We ran DFT-PBEsol on the (001) surface plane of CdSb (cadmium monoantimonide) (space group Pbca) (slab thickness = 8.7 Å) and found that its electron affinity χ is 3.82 eV.

We ran PET-OMat-S+D3(BJ) (machine-learned potential) on HfSn3S4Se4 (space group Pm) and found that its formation energy from the elements is -0.69 eV atom⁻¹.